crystal  symmetry  system  theory  remark  result  observed
As1 Ga3 N1 P1  P3m1, trigonal  silicon substitutional on phosphorus (Si(P)), 1 out of 4  GGA-PBE  -  near-Fermi-level density of states (DOS, window half-width ≈ 0.4 eV) 0.149 states/eV per atom  -
Cd3 Mg2 O6 Zn1  Cm, monoclinic  -  GGA-PBE  doubtful: it includes the strain energy of another functional's geometry  mixing energy relative to MgZn₂O₃ and MgCd₂O₃ in the Cm structure -2.114 meV/atom  -
L12 LaSn3  Pm-3m  (111) surface, 8.2 Å film  PW91  doubtful  near-Fermi-level density of states (DOS, window half-width ≈ 0.2 eV) 0.429 states/eV per atom  -
Hg1 O4 S1  -  2D sheet  GGA-PBE  -  valence band maximum below the vacuum level 7.4 eV  -
fluorite ThO₂  -  fluorine substitutional on oxygen (F(O)), 1 out of 16  GGA-PBEsol  -  energy of substitution 1.6 eV  -
Hf1 Si1  -  slab model of the (100) surface, roughly 14 angstroms thick  GGA-PBE  -  near-Fermi-level density of states (DOS, window half-width ≈ 0.2 eV) 0.484 states/eV per atom  -
Mo2C  Pbcn  (001) surface, 10.4 Å film  revPBE  doubtful: it includes the strain energy of another functional's geometry  surface energy per unit area 3.1 J m-2  -
Sn3SiO8  Cmmm  neutral Li interstitial, 24-atom cell, from the pure elements  PBE+D3  doubtful: it includes the strain energy of another functional's geometry  formation energy E_f -0.9 eV  -
chalcopyrite ZnSnP₂ (110) surface  -  3.9 Å thick film  PET-OMat-S (machine-learned potential)  -  surface energy per unit area 0.6 J m-2  -
Co5 Ni1 Ru1 (010) surface  Cm, monoclinic  3.8 Å thick film  GGA-PBE  -  near-Fermi-level density of states (DOS, window half-width ≈ 0.2 eV) 1.567 states/eV per atom; spin polarization P close to the Fermi level -61.22 %; largest local magnetic moment (spin contribution) 1.963 μ_B  -
Ge2 N4 Sn1  P2₁/m, monoclinic  -  GGA-PBEsol  -  enthalpy of formation -0.1 eV per atom  -
MnNi3Al4  P4/mmm  -  MACE-MPA-0 (machine-learned potential)  -  enthalpy of formation -0.6 eV per atom  -
Ge1 O4 Zr1 (100) surface  C2/m, monoclinic  5.6 Å thick film  GGA-PBEsol  -  CBM depth below vacuum 3.1 eV  -
KFeSe2  C2/c  -  r2SCAN+rVV10  -  largest local magnetic moment (spin contribution) 3.334 μ_B  ordered moment = 3 μB (for Fe, moment perpendicular to chain)
ordered ZnS₀.₅Se₀.₅ (112̄0) surface  R3m, rhombohedral  7.8 Å thick film  r2SCAN+rVV10  doubtful: it includes the strain energy of another functional's geometry  surface energy per unit area 0.6 J m-2  -
Cd1 O6 V2 (010) surface  C2/m, monoclinic  3.6 Å thick film  SCAN  doubtful: it includes the strain energy of another functional's geometry  surface energy per unit area 0.5 J m-2  -